First-principles data

Compound & Space group & System & Functional & Remark & Result \\
\hline
Co substitution for Si at the (112)[11̄0] symmetric tilt GB in C11b-type MoSi₂ & - & replacing Si at the most compressed boundary site, coverage of one solute atom per 0.82 nm² & r2SCAN & not checked against measurements & segregation energy E_seg (zero: solute substituting in bulk MoSi₂, negative: bound) -0.39 eV \\
interstitial O in amorphous In-Ga-Zn oxide (In:Ga:Zn = 10:1:1) & - & at a site where it rests at charge 0 as a peroxide ion, with O bonded to Zn at 2.00 Å, In at 2.14 Å, and O bonded to In at 2.17 Å, In at 2.41 Å & r2SCAN & a learned potential made the glass; not checked against measurements, and a related check on crystals missed; one site in one model & transition level (0/-2) above Ev 0.51 eV \\
cubic copper (Cu) & Fm3̄m, No. 225 & free-standing 0.72 nm thick (100) film, thickness: 4 atomic layers, adsorbate: O (ordered, top side only), coverage: 7.8 atoms/nm² & r2SCAN & - & relaxed d_1,2 (top layer = 1) 1.902 Å; relaxed d_2,3 (top layer = 1) 1.789 Å; relaxed d_3,4 (top layer = 1) 1.736 Å \\
surface reaction Ta(NH₂)I₄(a) → Ta(NH)I₄(a) + H(a) on the N termination of ε-TaN(101̄1) & - & - & RPBE//rev-vdW-DF2 & the barrier may be far too high, as the path may not begin at the reactant's lowest pose & intrinsic activation energy of the surface step, from the adsorbed reactant 1.12 eV \\